Q: What does r2SCAN give for a (101) slab of ScW [P4/nmm, no. 129] (11.8 Å film)?
A: The average nearest-neighbour interatomic distance is 2.729 Å, the film thickness (nucleus to nucleus) is 10.25 Å and the shortest nearest-neighbor distance is 2.486 Å.

Q: What does rMS-RPBEl give for a (001) slab of Ca₂MgO₃ [Immm, no. 71] (19.5 Å film) (remark: doubtful: it includes the strain energy of another functional's geometry)?
A: The E_surf is 1.32 J/m^2.

Task: estimate the PBEsol result for AgInSn [R3m, no. 160].
Answer: ΔHf 0.05 eV atom⁻¹

Task: estimate the r2SCAN result for a (101) slab of TiZn [P4/mmm, no. 123] (9.0 Å film).
Answer: calculated Eg 0.00 eV

Q: What does HSE12s give for a (101) slab of Ta₃Mo [P4/nmm, no. 129] (9.4 Å film)?
A: The calculated Eg is 0.00 eV.

Q: What does r2SCAN give for a (110) slab of Ir₂CoGe₄ [C2/m, no. 12] (9.8 Å film)?
A: The average nearest-neighbour interatomic distance is 2.326 Å, the film thickness (nucleus to nucleus) is 9.035 Å and the shortest nearest-neighbor distance is 2.254 Å.

Task: estimate the r2SCAN result for the (010) surface of Ca2CrNbO6 [P21/c] (11.0 Å film) (remark: not the ground state).
Answer: highest spin magnetic moment among all atomic sites 2.493 μB

Task: estimate the EAM (force field) result for a (110) slab of PtPd₄Ni₄ [I4/mmm, no. 139] (11.3 Å film).
Answer: E_surf 1.56 J/m^2